According to r²SCAN+rVV10, the reaction CH3* + H* → CH4(g) (recombinative desorption) at two neighbouring top atoms (Ga-CH3 and Ga-H) on otherwise H-terminated GaN(0001) under −1.5% in-plane strain (θ(H) = 3/4, in-plane cell area 1.02 nm²) has a Bader charge of reacting H (TS) of 0.09 e and a Bader charge of reacting C (TS) of -0.42 e.
At the HSE06 level, the ($\mathrm{Vac_{O}}$ + $\mathrm{C_{O}}$) complex in corundum (aluminum(III) oxide) (charge +1, spin 1/2, about C1 symmetry, nucleus: O with 4 Al at 1.86 to 1.98 Å, 2.79 Å from the atom with the most spin) shows a N$_{p}$↑ − N$_{p}$↓ in the atom's PAW sphere of 0.023 electrons.
According to ωB97M-V//ωB97X-D3(BJ), the O-loss channel forming SO⁻ in DEA to gaseous SO$_{2}$ (remark: not checked against measurements) has a 0 K thermochemical limit for the reaction of 4.39 eV.
According to r²SCAN-D4//ωB97X-D3(BJ), the gas-phase abstraction CuI + H → Cu + HI (remark: the same calculation in ωB97M-V missed its lab check on transition metals' reaction enthalpies) has a ΔH of reaction at 298 K of -20.9 kJ mol⁻¹.